Within r2SCAN on r2SCAN+rVV10 geometries, a surface Si atom (bonded to O and 2 C, and to C of the adsorbate; 1.4 Å below the adsorbate-free surface's top heavy atom) beside reacted hexafluorobutadiene (turned into C5H3F6 (with CH3 from the slab, on Si)) on (101) face of alpha-cristobalite SiO2 with 2.4 O-bound trimethylsilyl groups and 2.4 OH groups per square nanometre (coverage 0.61 per nm²) (remark: one of several forms of this termination; other products may be lower) is found to have a ground-state partial charge on Si from Bader analysis of 2.88 e and a q_Bader(Si) with the core hole (hole charge included) of 2.10 e.

rutile-type TiO2 with 1 Al and 1 Ta substituted on the Ti sublattice per 8-formula-unit cell (lowest arrangement found, stress-free, space group Cm, the ideal rutile cell's axes a ≤ b, single domain at 0 K and fixed strain) was studied in DFT-LDA (remark: the same calculation in r2SCAN+rVV10 missed its lab check; the cell is polar, so this may be a frozen ferroelectric's response; undoped rutile TiO2 comes out much too soft), where its average total (electronic + ionic) dielectric constant equals 106, its total (electronic + ionic) dielectric constant along a equals 112, its static permittivity in the b direction equals 112 and its static dielectric constant along c equals 92.8.

Within ωB97M-V//ωB97X-D3(BJ), the gas-phase reaction Hf(MeCp)2(CH3)2 + B(OH)(OSiH3)2 → Hf(OB(OSiH3)2)(MeCp)(CH3)2 + MeCpH (second reactant: a molecular model of boron's hydroxyl; surface modeled: silica; MeCpH: 1-methylcyclopentadiene) is found to have an Eckart-barrier tunneling enhancement factor at the highest saddle point at 100 °C of 2.9, an Eckart-barrier tunneling enhancement factor at the highest saddle point at 200 °C of 1.9, an Eckart-barrier tunneling enhancement factor at the highest saddle point at 300 °C of 1.5 and an Eckart-barrier tunneling enhancement factor at the highest saddle point at 400 °C of 1.4.

Within optB88-vdW//r2SCAN+rVV10, the reaction SiMe3(NMe2) → SiMe3* + NMe2* (with further changes of bonds; SiMe3(NMe2) = (dimethylamino)trimethylsilane) on hydroxylated monoclinic HfO2(-111), with 2.3 terminal OH and 2.3 bridging OH per nm² (1.31 nm² cell) (remark: not checked against measurements; other bonds change too) is found to have an energy of the adsorbed products relative to the separated reactants of -2.50 eV.

Within HSE06 at r2SCAN's lattice, the H_i defect in monoclinic ZrO2 (space group No. 14) (charge +1, C1 symmetry, local vibrational mode: the 2nd highest of 2, a bend or wag of H across its bond to O) is found to have a harmonic frequency of 961 cm⁻¹.

a free-standing α-PbO2-type (Pbcn) SnO2(100) slab with 4 cation layers (indexed on a 4.7 × 5.7 × 5.2 Å cell, bare) was studied in r2SCAN+rVV10 (remark: not checked against measurements; the k-mesh can miss a band edge), where its χ (bulk CBM, two-surface average) equals 6.85 eV.

Within r2SCAN+rVV10, the reaction HexSH → C6H13S* + H* (by S-H scission, with the H going to the surface's N; HexSH = hexanethiol) on TiN (100), bare (1.16 nm² cell) (remark: this method missed its lab check on barriers; crowded by its periodic images) is found to have an energy barrier with respect to the adsorbed state of 0.26 eV.

FeI2⁻ formation by electron attachment to gas-phase FeI3 with loss of a neutral iodine atom was studied in ωB97M-V//ωB97X-D3(BJ) (remark: not checked against measurements; unsure, as CCSD(T) disagrees), where its 0 K thermochemical limit for the reaction equals -1.63 eV.

A surface Ir atom (bonded to O and 9 Ir, and to Zn of the adsorbate; 1.2 Å below the adsorbate-free surface's top heavy atom; one of 3 alike) beside reacted ZnEt2 (split into C2H5Zn (on Ir) and C2H5 (on Ir)) on p(2×2)-O/Ir(111) (0.25 ML, fcc hollow) (coverage 0.98 per nm²) was studied in r2SCAN+rVV10 (remark: other products may be lower), where its iridium–oxygen bond length equals 2.06 Å, its min. Ir-Ir bond distance equals 2.65 Å, its upper end of the Ir–Ir bond-length range equals 2.80 Å and its Ir–Zn bond length to the adsorbate equals 2.67 Å.

An O atom (bonded to 1 In, 1 Ga and 1 Zn at 1.83 to 2.11 Å) in amorphous phase of In-Ga-Zn-O with 4:2:3 cation stoichiometry (defect-free, quenched sample 6) was studied in r2SCAN with semicore states (remark: such values missed their lab check; a learned potential made the glass; the sign means little, as η is near 1), where its ¹⁷O quadrupolar coupling constant C_Q equals 4.55 MHz.

Within HISS, one N atom replacing one O atom in amorphous In-Ga-Zn oxide (In:Ga:Zn atomic ratio 1:4:1) (at an O site originally bonded to Ga at 1.81 Å, Ga at 1.93 Å, Ga at 1.94 Å) (remark: a learned potential made the glass; not checked against measurements, and a related check on crystals missed; a single hole may be bound too weakly; one site in one model) is found to have a (+1/0) charge transition level below the CBM of 1.56 eV and a (+1/0) charge transition level above the VBM of 2.62 eV.

Within HISS, the Va_O defect in wurtzite ZnO (net spin 0 μB at charge +2 and 1 μB at charge +1) (remark: one charge is never the lowest (negative U); such values missed their lab check) is found to have a vertical optical ionization energy, electron to the conduction band, initial charge state +1 of 2.23 eV and a vertical emission energy for recombination of a valence band hole with the defect in charge state +1 of 1.23 eV.